Simulation summary

low-density non-crystalline InGaZnO4 (mass density 5.24 g/cm³), Zn atom (bonded to 5 O; 2.59 Å from the defect) at interstitial H (charge -1; as a hydroxyl; nearest metals Zn at 2.3 Å, Zn at 2.6 Å, In at 2.9 Å, In at 3.0 Å and In at 3.3 Å) by r2SCAN (remark: such values missed their lab check; a learned potential made the glass; metals trap two of the electrons, and in HSE06 such forms are almost never as stable as charge +1) -> zinc-67 quadrupolar coupling C_Q -14.5 MHz, electric field gradient asymmetry parameter 0.79
Mg substituting for one Rh atom at a depth of 3.7 Å in Rh(100) by r²SCAN+rVV10 on rescaled rev-vdW-DF2 geometries (remark: the same calculation in rev-vdW-DF2 missed its lab check on pure metals) -> formation energy of substitutional Mg on the Rh site (referenced to the elemental solids) -0.62 eV
iPrOH adsorbed on α-cristobalite SiO2(101) with 4.9 single silanols per nm², associative (non-dissociative) adsorption at 0.61 nm⁻² by r²SCAN+rVV10 -> net Bader charge of the adsorbate 0.05 e, adsorption-induced vacuum level shift -0.42 eV
gas-phase ligand-exchange reaction Al(CH3)2Cl + SiH2Cl2 → AlH(CH3)Cl + SiHCl2CH3 by PBE0-D3(BJ)//ωB97X-D3(BJ) (remark: not checked against measurements) -> ΔH_rxn at 298 K -11.2 kJ mol⁻¹
the reaction CH2CCH* → CH2* + CHC* on Si-terminated IrSi(011) (axes b < a < c) by RPBE//rev-vdW-DF2 (remark: not checked against measurements) -> ΔE_rxn (species adsorbed separately) 0.40 eV
PtAl2 (Fm-3m, #225), (221)-oriented surface, outer planes as cut: Al2/Pt/Al2/Pt at depths of 0.0/0.5/1.0/1.5 Å by r²SCAN+rVV10//rev-vdW-DF2 (remark: not checked against measurements; the surface reconstructs far from this termination) -> WF 4.21 eV
the transition state of the gas-phase protolysis TaF5 + N2H4 → Ta(NH2NH)F4 + HF, singlet path by ωB97X-D3(BJ) -> incipient H–F bond distance 1.13 Å, Mayer bond order (MBO) of the H–F bond being formed 0.52
overlayer of CH3O on Si-terminated Mo5Si3(110), in-plane cell area 1.01 nm² by rev-vdW-DF2 (remark: the surface itself rearranges; at best metastable in rev-vdW-DF2) -> work function at a coverage of 11.9 per nm² 2.59 eV, average Bader charge per adsorbate at a coverage of 11.9 nm⁻² -0.76 e
the gas-phase ion-pair formation e⁻ + Mo(MeCp)(CO)2(NO) → Mo(MeCp)(CO)2⁺ + NO⁻ + e⁻ by B2GP-PLYP-D3(BJ)//ωB97X-D3(BJ) (remark: not checked against measurements; a ground state's spin is unsure) -> thermochemical onset at 0 K 10.88 eV
Al2O3 (R-3c), corundum-type structure, in shear on (01-12) along [01-1-1], other stresses relaxed by r2SCAN -> ΔV/V0 at shear strain γ = 21% 0.1 %, ΔV/V0 at shear strain γ = 24.5% 0.4 %, ΔV/V0 at shear strain γ = 28% 1.6 %
TiC (Fm-3m, #225), Ni_Ti by optB86b-vdW on r²SCAN geometries (remark: not checked against measurements) -> defect formation energy of dissolved Ni, chemical potentials fixed by bulk Ni and bulk Ti 4.77 eV
fourth transition state in the aqueous cleavage of the Si-N bond of SiF3-NHSiH3 (a cluster model of silicon nitride) by water (helped by F⁻), 3 further explicit waters, etchant at 1 mol/L, associative path; at this point: Si-F breaks by ωB97M-V/SMD//B3LYP-D4 -> Si-N WBO (bond to leaving group) 0.45, IAO charge on the central Si atom 1.97 e, intrinsic atomic orbital (IAO) charge of the departing nitrogen -0.95 e
tetragonal (P42/nmc) HfO2 with Ce on 9.38% of the cation sites, stress-free, one quasi-random Hf29Ce3O64 cell by r2SCAN (remark: the same calculation in r2SCAN+rVV10 missed its lab check; functionals disagree widely) -> εr^S (static, mean) 92.9, smallest principal static relative permittivity, strain-clamped 19.4, second-largest principal static permittivity at constant strain 122.5, largest principal static dielectric constant at fixed strain 136.8
TiN(100) surface carrying 1.4 adsorbed fluorine atoms per nm², with no adsorbates beforehand, surface area of 0.71 nm² per cell by r²SCAN+rVV10 -> q_Ti from Bader analysis before modification, averaged over surface Ti that will bond to 1 added F 1.84 e, post-modification mean Bader charge of surface Ti bound to 1 added F 2.07 e, initial mean bond distance to back-bonded N neighbours, intact bonds, for surface Ti that takes up 1 added F 2.092 Å, avg. Ti-N back bond length, modified surface, intact bonds, surface Ti with 1 added F 2.161 Å
beta-Ga2O3, Cr_Ga, charge 0, spin 3/2, on the Ga site with 6 O at a mean 2.00 Å, about Cs symmetry, nucleus: O with 2 Ga at 1.83 Å and 1 Cr at 1.96 Å, 1.96 Å from the atom with the most spin by HSE06 -> smallest-magnitude principal value of the ¹⁷O hyperfine tensor 1.39 MHz, ¹⁷O A-tensor eigenvalue of intermediate magnitude 4.14 MHz, oxygen-17 hyperfine interaction tensor eigenvalue farthest from zero 5.60 MHz, core-polarization contribution to the ¹⁷O isotropic hyperfine coupling constant 0.53 MHz
gas-phase reaction MoO2Cl2 + HCOOH → MoO2(HCOO)Cl + HCl by PBE0-D3(BJ)//ωB97X-D3(BJ) (remark: the same calculation in ωB97M-V missed its lab check on transition metals' reaction enthalpies) -> ΔH_rxn at 298 K 29.0 kJ mol⁻¹
Si(111), with one H on each top Si atom, F atom (in HF, which has no bond to the surface; bonded to H; donating an H bond to F) of reacted XeF2 (split into Xe (with no bond to the surface), F (on Si) and HF (with H from the slab, with no bond to the surface)), coverage 0.87 per nm² by PBEsol ΔSCF on r²SCAN+rVV10 geometries (remark: not checked against measurements; other products may be lower) -> chemical shift ΔEb of the fluorine 1s binding energy relative to fluorine bonded to xenon in XeF2 vapour -0.35 eV
surface reaction NH3* + F* ⟶ NH2* + HF* on the Ni/Si-terminated NiSi(111) slab by harmonic transition-state theory on RPBE//rev-vdW-DF2 -> base-10 logarithm of the per-site forward rate constant in s⁻¹ at 200 °C and unit coverages -2.3, base-10 logarithm of the per-site forward rate constant in s⁻¹ at 300 °C and unit coverages 0.2, base-10 logarithm of the per-site forward rate constant in s⁻¹ at 400 °C and unit coverages 1.9
clean Si(001)-(2×1) with one C substituted at the closest like top-layer site that is not bonded to the reaction site, reaction Si2H6(g) → Si2H5* + H* (dissociative adsorption) at the two atoms of one dimer (bare Si and bare Si), A = 2.36 nm² per surface cell by RPBE//r²SCAN+rVV10 (remark: not checked against measurements) -> adsorption energy prior to reaction, negative for binding 0.12 eV, energy of reaction, from isolated reactants to product -1.67 eV
amorphous Si3N4 with 4.3×10¹⁴ cm⁻² NH2 and 4.3×10¹⁴ cm⁻² NH, bis(2,4-dimethylpentadienyl)ruthenium adsorbed on a full inhibitor layer of acetic acid (bound by AcOH + NH2* → C2H3O2* + NH3; 4.3 per nm²), A = 1.16 nm² per cell by transition-state theory on rev-vdW-DF2//r²SCAN+rVV10 (remark: not checked against measurements; one patch of a glass that a learned potential made; the slab has a lower form; with estimated vibrations) -> log10 of the molecular desorption rate constant in s⁻¹ at 150 °C 12.3
the reaction H2* + F* → HF* + H* on Si-terminated hexagonal MoSi2(10-11) by optB88-vdW//rev-vdW-DF2 (remark: not checked against measurements) -> ΔE_rxn (species adsorbed separately) 0.70 eV
gas-phase dissociative ionization e⁻ + Ru(CO)(PMe3) → Ru(CO)⁺ + PMe3 + 2 e⁻ by PBE0-D3(BJ)//ωB97X-D3(BJ) (remark: not checked against measurements; a ground state's spin is unsure) -> thermochemical onset at 0 K 9.38 eV
Hf-doped anatase TiO2 (6 Hf replacing Ti per 8 f.u.), one special quasirandom structure, stress-free, space group C2/m, axes of the ideal anatase cell ordered a ≤ b by r²SCAN+rVV10 (remark: not checked against measurements; from finite fields, so perhaps 2-3% low) -> optical dielectric constant along the a axis 4.38, electronic dielectric constant ε∞ along b 4.35, high-frequency dielectric constant along c 4.18
gas-phase reaction SiH3CH3 → CH4 + SiH2 by PBE0-D3(BJ) (remark: the same calculation in ωB97M-V missed its lab check on main-group barriers) -> activation enthalpy ΔH‡ at 298 K, one step 288.0 kJ mol⁻¹, single-step activation entropy at 298 K and 1 bar 17 J/(mol K)